Mg2La3In4 (C2/m, no. 12), (010) surface plane, slab thickness = 9.9 Å by DFT-r2SCAN => mean distance to the closest neighbouring atom 3.037 Å, slab thickness d between the centres of the outermost atoms 7.907 Å, shortest interatomic contact 2.806 Å
HgZn2S3 (R3m), (11-20) surface, 7.8 Å film by DFT-HSE06 => mean distance to the closest neighbouring atom 2.322 Å, slab thickness d between the centres of the outermost atoms 6.729 Å, shortest interatomic contact 2.247 Å